First-principles data

harmonic transition-state theory on rev-vdW-DF2 predicts that the CH₃CH₂OH* → CH₃CHOH* + H* step on an Rh(111) slab with 2.5 Me-amd per nm² already adsorbed (1.57 nm² cell, Me-amd: N,N'-dimethylacetamidinate) (remark: this method missed its lab check on clean surfaces' barriers) has a log10 of the forward rate constant in s⁻¹ (200 °C) of 5.4, a log10 of the forward rate constant in s⁻¹ (300 °C) of 6.6, a log10 of the forward rate constant in s⁻¹ (400 °C) of 7.5 and a log10 of the backward rate constant in s⁻¹ (300 °C, per site at unit coverages) of 6.8. harmonic transition-state theory on rev-vdW-DF2 gives the loss of one F atom from adsorbed IrF₄ to the Ir(100) surface, leaving IrF₃* and F* (remark: this method missed its lab check on barriers) a log10 of the forward rate constant in s⁻¹ (200 °C) of 10.3, a log10 of the forward rate constant in s⁻¹ (300 °C) of 10.8, a log10 of the forward rate constant in s⁻¹ (400 °C) of 11.2 and a log10 of the backward rate constant in s⁻¹ (300 °C, per site at unit coverages) of 4.0. harmonic transition-state theory on r2SCAN+rVV10//rev-vdW-DF2 gives the reaction AlH3(N(CH3)3)* → AlH2(N(CH3)3)* + H* on Al-terminated RuAl(100) precovered with 5.6 Cl per nm² (slab cell with a surface area of 1.07 nm²) (remark: the same calculation in rev-vdW-DF2 missed its lab check on clean surfaces' barriers; the search may have missed a lower arrangement of the layer; may be too fast, as any rise to the separated fragments isn't counted) a log10 of the forward rate constant in s⁻¹ (200 °C) of 7.8, a log10 of the forward rate constant in s⁻¹ (300 °C) of 8.7 and a log10 of the forward rate constant in s⁻¹ (400 °C) of 9.3. harmonic transition-state theory on RPBE//rev-vdW-DF2 gives SiH₃Cl* → SiH₃* + Cl* on the Si-terminated NbSi₂(101̄2) surface with 7.8 CH₃/nm² preadsorbed (slab cell with a surface area of 1.53 nm²) (remark: the surface itself rearranges; the layer rearranges into a higher form than its reference, and a lower one may exist; the barrier may be too high, as the path starts above the reactants' lowest state; may include a further rebuilding of the surface; the barrier may be too low, as DFT didn't follow the whole path; the reactant is unbound in this method, so this means little) a log10 of the forward rate constant in s⁻¹ (200 °C) of 2.1, a log10 of the forward rate constant in s⁻¹ (300 °C) of 4.0 and a log10 of the forward rate constant in s⁻¹ (400 °C) of 5.3.